low-density amorphous structure of InGaZnO4 at 5.53 grams per cubic centimetre, O atom (bonded to 3 Ga; 2.94 Å from the defect) at an O vacancy (charge 0; the missing O was bonded to 3 In and 1 Ga; nearest metals In at 1.5 Å, Ga at 1.8 Å, In at 2.6 Å, In at 2.7 Å and Ga at 3.2 Å)
functional: HSE06 on r2SCAN geometries
remark: such values missed their lab check; a learned potential made the glass; includes a lasting rearrangement of the glass
nuclear quadrupole coupling constant C_Q of ¹⁷O: 6.26 MHz